Computed values

vitreous HfSiO4, reaction Hf-O + CH3OH → Hf-OCH3 + H-O of one molecule with one Hf-O bond, single typical site: bond length 2.02 Å, Hf under attack with 6 O neighbors, departing O with 3 Hf neighbors and angles to the bond of 113° and 147°
functional: transition-state theory on r²SCAN+rVV10
remark: not checked against measurements; a learned potential made the glass; other bonds change too; the search is unsure in glasses with a metal; includes the molecule's move from another atom, where it may react more easily; the attacked bond doesn't fully break; no tunnelling or back reaction
log10 of the rate constant in s⁻¹ (once the molecule is beside the bond, 400 °C): 7.6
log10 of the rate constant in s⁻¹ (once the molecule is beside the bond, 900 °C): 9.9

inward sulfur diffusion at NbSi2(10-12) (Si-terminated), S coverage 1.0 atoms/nm², from the most stable surface site to the most stable subsurface site up to 2.15 Å deep
functional: BEEF-vdW + harmonic transition-state theory on rescaled rev-vdW-DF2 geometries and vibrations
remark: not checked against measurements; a lower route may have been missed; rough, as the saddle is mainly a motion of other atoms; the saddle leads to a state with a displaced host atom
log10 of the rate constant in s⁻¹ (200 °C): -45.0
log10 of the rate constant in s⁻¹ (300 °C): -34.9
log10 of the rate constant in s⁻¹ (400 °C): -27.9

amorphous hydrogenated silicon carbide (a-SiC:H) containing 42 at.% hydrogen (Si40C44H60 model), reaction Si-C + HBr → Si-Br + H-C of one molecule with one Si-C bond, at one 1.88 Å bond picked as typical, with the attacked Si bonded to 3 C and 1 Si, and the leaving C to 2 H and 2 Si at angles of 101°, 113° and 116° to the bond
functional: transition-state theory on r²SCAN+rVV10
remark: not checked against measurements; the glass is a bond-switching model; other bonds change too; may be several orders of magnitude too high; a higher saddle may lie on the way; no tunnelling or back reaction
log10 of the rate constant in s⁻¹ (once the molecule is beside the bond, 25 °C): 6.3
log10 of the rate per bond in s⁻¹ (in equilibrium with the gas at 1 bar, 25 °C): -30.7

amorphous GeSe2, reaction Ge-Se + HF → Ge-F + H-Se of one molecule with one Ge-Se bond, at one 2.37 Å bond picked as typical, with the attacked Ge bonded to 4 Se, and the leaving Se to 2 Ge at an angle of 98° to the bond
functional: transition-state theory on r²SCAN+rVV10
remark: not checked against measurements; a learned potential made the glass; may be several orders of magnitude too high; the highest of 2 saddles; no tunnelling or back reaction
log10 of the rate constant in s⁻¹ (once the molecule is beside the bond, 25 °C): -9.8
log10 of the rate per bond in s⁻¹ (in equilibrium with the gas at 1 bar, 25 °C): -9.9

inward diffusion of O at the Si-terminated C49-TiSi2(021) surface, axes a < c < b, the most weakly bound atom of an adsorbed layer of 4.9 O atoms/nm² (4 per cell), with the others left on the surface, from its most stable site up to 2.37 Å deep to that 2.37 to 4.73 Å deep
functional: r²SCAN+rVV10 + harmonic transition-state theory on rescaled rev-vdW-DF2 geometries and vibrations
remark: not checked against measurements; the real surface would probably be partly covered by its own adatoms
log10 of the rate constant in s⁻¹ (200 °C): -7.8
log10 of the rate constant in s⁻¹ (300 °C): -4.2
log10 of the rate constant in s⁻¹ (400 °C): -1.7

outward migration of atomic fluorine at the silicon-terminated (021) surface of ZrSi2, axes c < a < b, 1.6 F atoms/nm², from its most stable site 2.58 to 5.16 Å deep to that up to 2.58 Å deep
functional: rev-vdW-DF2 + harmonic transition-state theory
remark: not checked against measurements; the saddle leads to a state with a displaced host atom
log10 of the rate constant in s⁻¹ (200 °C): 9.4
log10 of the rate constant in s⁻¹ (300 °C): 10.0
log10 of the rate constant in s⁻¹ (400 °C): 10.5

diffusion of subsurface B toward the Ru(10-10) surface, 1.4 B/nm², subsurface (≤ 2.15 Å deep) → surface, most stable site of each
functional: r²SCAN+rVV10 + harmonic transition-state theory on rescaled rev-vdW-DF2 geometries and vibrations
remark: not checked against measurements; a host atom moved far off its site
log10 of the rate constant in s⁻¹ (200 °C): 4.7
log10 of the rate constant in s⁻¹ (300 °C): 6.1
log10 of the rate constant in s⁻¹ (400 °C): 7.1

inward diffusion of N at the Al-terminated (110) surface of the γ phase of TiAl, indices of the four-atom cell, 1.5 N atoms/nm², from its most stable site up to 2.15 Å deep to that 2.15 to 5 Å deep
functional: r²SCAN+rVV10 + harmonic transition-state theory on rescaled rev-vdW-DF2 geometries and vibrations
remark: not checked against measurements; the slab may have a lower magnetic state
log10 of the rate constant in s⁻¹ (200 °C): -14.2
log10 of the rate constant in s⁻¹ (300 °C): -9.4
log10 of the rate constant in s⁻¹ (400 °C): -6.1

outward diffusion of S at the stepped Rh(211) surface, 1.4 S atoms/nm², from its most stable site up to 2.15 Å deep to that on the surface
functional: rev-vdW-DF2 + harmonic transition-state theory
remark: not checked against measurements; a host atom moved far off its site; rough, as the saddle is mainly a motion of other atoms; the saddle leads to a state with a displaced host atom
log10 of the rate constant in s⁻¹ (200 °C): 10.6
log10 of the rate constant in s⁻¹ (300 °C): 11.0
log10 of the rate constant in s⁻¹ (400 °C): 11.3

inward diffusion of C at the Mo(111) surface, 1.9 C atoms/nm², from its most stable site on the surface to that up to 2.15 Å deep
functional: BEEF-vdW + harmonic transition-state theory on rescaled rev-vdW-DF2 geometries and vibrations
remark: the same calculation in rev-vdW-DF2 missed its lab check
log10 of the rate constant in s⁻¹ (200 °C): -12.4
log10 of the rate constant in s⁻¹ (300 °C): -8.0
log10 of the rate constant in s⁻¹ (400 °C): -4.9

vitreous Ta3N5, reaction Ta-N + H2 → Ta-H + H-N of one molecule with one Ta-N bond, one scissile bond of 2.2 Å chosen for a low-energy transition state and product, 6 N around the attacked Ta, 3 Ta around the leaving N at 94° and 172° to the scissile bond
functional: transition-state theory on r²SCAN+rVV10
remark: not checked against measurements; a learned potential made the glass; the search is unsure in glasses with a metal; the attacked bond doesn't fully break; no tunnelling or back reaction
log10 of the rate constant in s⁻¹ (once the molecule is beside the bond, 400 °C): 11.0
log10 of the rate per bond in s⁻¹ (in equilibrium with the gas at 1 bar, 400 °C): 0.6
log10 of the rate constant in s⁻¹ (once the molecule is beside the bond, 900 °C): 11.6
log10 of the rate per bond in s⁻¹ (in equilibrium with the gas at 1 bar, 900 °C): 3.1

inward fluorine diffusion at NiSi2(111) (Si-terminated), adsorbed fluorine at 9.8 atoms per nm² (5 per cell), only the most loosely bound atom leaving the adlayer, from its most favorable surface site to its most favorable site at most 2.58 Å below the surface
functional: RPBE + harmonic transition-state theory on rescaled rev-vdW-DF2 geometries and vibrations
remark: not checked against measurements; metastable, as a structure with another adatom moved lies lower; a lower minimum on the outer side makes the barrier from there higher; the saddle leads to a state with another adatom moved
log10 of the rate constant in s⁻¹ (200 °C): -12.2
log10 of the rate constant in s⁻¹ (300 °C): -8.0
log10 of the rate constant in s⁻¹ (400 °C): -5.0